{"formula": "CoMn₅", "sg": "Cmmm", "xc": "SevenNet-l3i5 (machine-learned potential)", "remark": "without LO-TO splitting", "highest optical phonon frequency at Γ [cm^-1]": 321}
{"formula": "wolframite-type scandium niobate", "sg": "P2/c", "case": "vanadium-for-scandium substitution, substitution level 1/4", "xc": "DFT (r2SCAN)", "calculated energy gap between occupied and unoccupied states [eV]": 0.928}
{"formula": "AlNaSe₂", "sg": "I4̄2d", "xc": "PET-OMat-S (machine-learned potential)", "minimum optical phonon frequency ω_min at the Γ point (imaginary modes negative) [cm^-1]": 57.39}
{"formula": "BiAgBa", "sg": "P6̄m2", "case": "(112̄0) surface plane, t_film = 4.9 Å", "xc": "hybrid DFT (HSE06)", "ionisation energy [eV]": 3.31}
{"formula": "YRh2Pt", "sg": "C2/m", "case": "Ag substituting for Pt (site 1 of 2), 1 in 9", "xc": "DFT (PBEsol)", "substitutional energy [eV]": 1.54}
{"formula": "InPd₆Fe", "sg": "P4/mmm", "case": "nickel-for-iron substitution (Ni_Fe), substitution level 1/4", "xc": "r2SCAN+rVV10", "density of states N(E) averaged over approximately EF ± 0.4 eV [states/eV per atom]": 0.734, "degree of spin polarisation around EF [%]": -22.45, "net spin magnetic moment per cell [Bohr magnetons]": 15.71, "largest single-site spin moment (m_max) [Bohr magnetons]": 3.598}
{"formula": "MnTlCs₂Cl₆", "sg": "Fm3̄m", "case": "(110) surface plane, t_film = 14.9 Å", "xc": "DFT (r2SCAN)", "density of states N(E) averaged over approximately EF ± 0.2 eV [states/eV per atom]": 0.161, "degree of spin polarisation around EF [%]": 100, "largest single-site spin moment (m_max) [Bohr magnetons]": 4.228}
{"formula": "PtLi₂Br₆", "sg": "P3̄1m", "case": "nanosheet, 3 ML", "xc": "HSE06+D3", "cleaving energy [J m-2]": 0.15}
{"formula": "Al₃CuNi₂Y₃", "case": "(101̄0) surface slab, ≈12-Å-thick layer with the outermost Y substituted by La, indices in the ordered crystal's lattice basis", "xc": "DFT (PBEsol)", "density of states N(E) averaged over approximately EF ± 0.2 eV [states/eV per atom]": 0.777}
{"formula": "AlIrTa", "sg": "P6̄2m", "case": "neutral iridium-on-aluminum antisite defect (Ir_Al), supercell of 27 atoms", "xc": "DFT (PBEsol)", "density of states N(E) averaged over approximately EF ± 0.4 eV [states/eV per atom]": 0.434}
{"formula": "In₄Y₃Sr", "sg": "P4/mmm", "case": "neutral indium monovacancy (V_In), supercell of 32 atoms", "xc": "DFT (r2SCAN)", "density of states N(E) averaged over approximately EF ± 0.4 eV [states/eV per atom]": 0.581}
{"formula": "Mo₃WS₆Se₂", "sg": "Imm2", "case": "neutral hydrogen at an interstitial site (Hᵢ), supercell of 24 atoms", "xc": "GAM", "remark": "doubtful", "net spin magnetic moment per cell [Bohr magnetons]": 0.013, "largest single-site spin moment (m_max) [Bohr magnetons]": 0.006}